Computed values

[r²SCAN] Li2Pt4BiAsO8 (P4mm): calculated minimum direct band gap = 1.217 eV